Task: estimate the r2SCAN+U+rVV10 result for Na2PbVCl6 [R3].
Answer: electron mass m* in the basal (ab) plane 1.2 m₀ and effective mass of electrons along the crystallographic c axis 1.2 m₀

Q: What does r2SCAN meta-GGA give for AlZnAg2 [P2/m]?
A: The EFG tensor eigenvalue Vzz for Zn is -1.95 ×10²¹ V/m², the zinc electric field gradient (EFG) asymmetry parameter is 0.47, the size of the Zn NMR quadrupolar coupling CQ is 5.75 MHz, the position of the highest-frequency peak in the zinc NQR spectrum is 1.66 MHz, the EFG tensor eigenvalue Vzz for Al is -1.05 ×10²¹ V/m² and the aluminum electric field gradient (EFG) asymmetry parameter is 0.36.

Task: estimate the r2SCAN with spin–orbit coupling result for YNaP2S6 [P-1].
Answer: r2SCAN band gap with spin-orbit coupling 2.92 eV

Q: What does r2SCAN meta-GGA give for GaMnSi [I4/mmm]?
A: The EFG tensor eigenvalue Vzz for Mn is 0.95 ×10²¹ V/m², the manganese electric field gradient (EFG) asymmetry parameter is 0.00, the size of the Mn NMR quadrupolar coupling CQ is 7.61 MHz, the position of the highest-frequency peak in the manganese NQR spectrum is 2.28 MHz, the EFG tensor eigenvalue Vzz for Ga is -3.98 ×10²¹ V/m² and the gallium electric field gradient (EFG) asymmetry parameter is 0.00.

Task: estimate the HSE06 hybrid DFT result for RaGaSiH [P3m1].
Answer: computed direct gap Eg^dir 1.42 eV, bandgap calculated with spin–orbit coupling (SOC) 1.04 eV and computed smallest direct gap including spin–orbit coupling (SOC) 1.38 eV

Task: estimate the r2SCAN meta-GGA result for Yb [P63/mmc].
Answer: optical dielectric constant (real part, 633 nm) -3.9 and imaginary part of the relative permittivity at 633 nm 18

Q: What does HSE06 hybrid DFT give for Ca2CoF6 [P21/c]?
A: The maximum magnitude of the atomic-sphere moment μ(Co) is 2.62 μ_B.

Q: What does r2SCAN shifted to the HSE06 gap give for IrNa4O5 [P-1]?
A: The principal refractive index at 589 nm (18° from b) is 2.40, the n (λ = 589 nm, E at 28° to c) is 2.62 and the refractive index at 589 nm in a direction 50° from the a axis is 2.73.

Q: What does HSE06 hybrid DFT give for GdPtF7 [P21/c]?
A: The computed direct gap Eg^dir is 4.68 eV and the bandgap calculated with spin–orbit coupling (SOC) is 4.48 eV.

Task: estimate the r2SCAN+U shifted to the HSE06 gap result for Ga2InCeI6 [R3].
Answer: zero-frequency electronic refractive index 2.13, optical dielectric constant 4.55, refractive index at 589 nm 2.24, birefringence Δn at long wavelengths 0.002, birefringence at 589 nm 0.003 and reciprocal dispersive power 15

Q: What does HSE06 hybrid DFT give for Co3NiF8 [P1]?
A: The computed bandgap is 4.89 eV.

Q: What does r2SCAN meta-GGA give for Dy2SiO4Se [Pbcm]?
A: The per-atom electron population of the occupied Dy(5d) states is 1.3, the centre of gravity of the occupied Dy 5d states with respect to the top of the valence band is -4.73 eV, the per-atom electron population of the occupied Si(3p) states is 0.9, the centre of gravity of the occupied Si 3p states with respect to the top of the valence band is -6.93 eV, the per-atom electron population of the occupied O(2p) states is 5.0 and the centre of gravity of the occupied O 2p states with respect to the top of the valence band is -5.34 eV.

Task: estimate the r2SCAN meta-GGA result for Y5IrAg4 [P4/mmm].
Answer: optical dielectric constant (real part, 633 nm) -3.7 and imaginary part of the relative permittivity at 633 nm 7.2

Task: estimate the r2SCAN meta-GGA result for Bi3Rh2 [R-3c].
Answer: Rh 4d partial density of states at the Fermi level per eV per Rh atom 0.75, Bi 6s partial density of states at the Fermi level per eV per Bi atom 0.057 and Bi 6p partial density of states at the Fermi level per eV per Bi atom 0.49

Q: What does r2SCAN+rVV10 give for HfNbSe4 [P2/m]?
A: The reflectance at 450 nm is 24 %, the reflectance at 550 nm is 29 %, the reflectance at 633 nm is 40 % and the reflectance at 650 nm is 41 %.

Task: estimate the r2SCAN meta-GGA result for Zn3Pd2Sr2 [C2/m] (remark: metallic, and in good metals electrons carry most of the heat).
Answer: B/G 2.39, longitudinal wave speed cL 3.78 km/s, vt 1.96 km/s, Debye velocity 2.19 km/s, T_Debye 233 K and minimum lattice thermal conductivity 0.55 W/m·K